Computed values

ordered In0.5Ga0.5S0.5Se0.5 (space group P3m1) by LDA -> V/N 23.9 Å³/atom
Cs2YAgCl6 (space group Fm-3m), -2% biaxial strain in the (001) plane by GGA-PBEsol -> V/N 28.9 Å³/atom